First-principles data

Q: What does r²SCAN give for tetragonal KTeSe (I-42d)?
A: The magnetic moment per atom is 0.00 μB per atom.

Q: What does r²SCAN give for orthorhombic CaNiSi (Pnma)?
A: The magnetic moment per atom is 0.00 μB per atom.

Q: What does r2SCAN+rVV10 give for orthorhombic PtWO4 (Cmm2)?
A: The magnetic moment per atom is 0.00 μB per atom.

Task: estimate the r²SCAN result for monoclinic sodium aurate (C2/m).
Answer: magnetic moment per atom 0.00 μB per atom

Task: estimate the r²SCAN result for CaPt3B2 (P6/mmm).
Answer: magnetic moment per atom 0.00 μB per atom

Task: estimate the r2SCAN+rVV10 result for orthorhombic YAg2Hg (Pmmn).
Answer: magnetic moment per atom 0.00 μB per atom

Q: What does r²SCAN give for hexagonal Zn3WN4 (P63mc)?
A: The magnetic moment per atom is 0.00 μB per atom.

Task: estimate the r2SCAN+rVV10 result for orthorhombic Ge2ON2 (Cmc21).
Answer: magnetic moment per atom 0.00 μB per atom

Q: What does r²SCAN give for monoclinic BaNdO(BO3) (Pm) (remark: 4f moments left out)?
A: The magnetic moment per atom is 0.00 μB per atom.

Q: What does GGA-PBEsol give for anatase IrO2 (I41/amd)?
A: The magnetic moment per atom is 0.00 μB per atom.

Q: What does DFT-LDA give for trigonal calcium indium sulfide (P-3m1)?
A: The magnetic moment per atom is 0.00 μB per atom.

Task: estimate the r²SCAN result for LiBi2 (I4/mmm).
Answer: magnetic moment per atom 0.00 μB per atom

Task: estimate the r2SCAN+rVV10 result for SnGeBrF3 (P21).
Answer: magnetic moment per atom 0.00 μB per atom

Q: What does r2SCAN+rVV10 give for rhombohedral Cs2Sn2O3 (R3m)?
A: The magnetic moment per atom is 0.00 μB per atom.

Task: estimate the r²SCAN result for hexagonal Sr2In (P63/mmc).
Answer: magnetic moment per atom 0.25 μB per atom

Q: What does r²SCAN give for rhombohedral CdThN2 (R-3m)?
A: The magnetic moment per atom is 0.00 μB per atom.